Computed values

bixbyite In₂O₃ (space group Ia3̄), Al_In-Mo_In associate, charge +3, C1 symmetry, local vibrational mode: the 2nd highest of 3 found about its light atoms, mostly of atoms other than the defect's Al, in a phonon gap by HSE06 at r²SCAN's lattice (remark: its lab check passed, but had no case like this; the structure may be metastable in r2SCAN; further local modes may be missing) → harmonic wavenumber 278 cm-1